Simulation summary

OH-terminated amorphous SiO$_2$ (4.1 OH nm⁻²), methoxo(methyl)bis(methylcyclopentadienyl)hafnium adsorbed on a full inhibitor layer of (dimethylamino)trimethylsilane (bound by SiMe3(NMe2) + H* → SiC3H9* + C2H7N; 2.8 per nm²), simulation cell cross-section 1.45 nm²; r²SCAN+rVV10 (remark: not checked against measurements; one patch of a glass that a learned potential made; the slab has a lower form); non-dissociative adsorption energy (negative if bound) -0.70 eV
β-Si3N4 (space group P63/m), O on N's site, on the N site with 3 Si neighbours at a mean 1.73 Å, net spin 0 μB at charge +1 and 1 μB at charge 0; r²SCAN (remark: one charge is never the lowest (negative U); from an extrapolated curve; such values missed their lab check); reorganisation energy λ for q = 0, starting at the q = +1 equilibrium geometry 2.94 eV
bare Ru(0001), reaction aniline → NHPh* + H* (by N-H scission), 1.01 nm² cell; r²SCAN+rVV10; N–H separation at the saddle point for the bond that breaks 1.45 angstrom; lower bound on the magnitude of the imaginary vibrational frequency at the transition state 1332 cm⁻¹; ZPE(TS) − ZPE(separated reactants) -0.26 eV
the reactant complex of the gas-phase ligand exchange SiH3N(CH3)2 + Al(C2H5)3 → SiH3CH2CH3 + Al(N(CH3)2)(C2H5)2, singlet; ωB97X-D3(BJ); entropy relative to the separated reactants at 298 K and 1 bar -205.5 J/(mol K); Σq_Hirshfeld (atoms of reactant 1) 0.30 e
OH-terminated amorphous TiO$_2$ (4.1 OH nm⁻²), bis(tert-butylimido)bis(dimethylamido)molybdenum adsorbed, 1.46 nm² surface unit cell, gas-phase pressure of 10 Pa; transition-state theory on rev-vdW-DF2//r²SCAN+rVV10 (remark: not checked against measurements; one patch of a glass that a learned potential made); common logarithm of the fraction of sites occupied by the intact molecule at equilibrium at 250 °C, disregarding reactions -8.6
MnP-type palladium monogermanide, r²SCAN geometry, b < a < c setting; LAK + Boltzmann transport with a constant mean free path (remark: the same calculation in r2SCAN missed its lab check; a component's sign depends on the scattering that is assumed); weak-field ordinary Hall coefficient at 295 K with the magnetic field along the a axis -0.223 ×10⁻¹⁰ m³/C; ordinary low-field Hall coefficient R$_H$ for B ∥ b at 295 K (negative for electrons) -3.40 ×10⁻¹⁰ m³/C; low-field ordinary Hall coeff. (295 K, B ∥ c, n-type negative) -0.036 ×10⁻¹⁰ m³/C; ordinary Hall effect (OHE) coefficient averaged over orientations at 295 K (weak field, negative for electrons) -1.22 ×10⁻¹⁰ m³/C
InGaZnO$_4$ (amorphous, low density, 5.24 g/cm³), Zn atom (bonded to 4 O at 1.90 to 2.06 Å), no defects, quench #2; r²SCAN with semicore states (remark: such values missed their lab check; a learned potential made the glass); ⁶⁷Zn NQCC (C_Q) -20.9 MHz
a-InGaZnO (In:Ga:Zn = 1:2:1), O atom (neighbours Ga at 1.89 Å (which has 4 O), Ga at 1.92 Å (3 O), Ga at 1.98 Å (5 O); 2.08 Å from the defect) at an O vacancy holding one H (charge -1; as H on metal; the missing O was bonded to 3 Ga; nearest metals Ga at 1.4 Å, Zn at 2.0 Å, Ga at 2.3 Å, Zn at 3.0 Å and Ga at 3.2 Å); LAK ΔSCF on r²SCAN geometries (remark: not checked against measurements; a learned potential made the glass; metals trap two of the electrons, and in HSE06 such forms are almost never as stable as charge +1; without the cell's charged background, about 0.2 eV higher per unit of positive charge); E$_B$(O 1s) − ⟨E$_B$(O 1s, defect-free film)⟩ 0.31 eV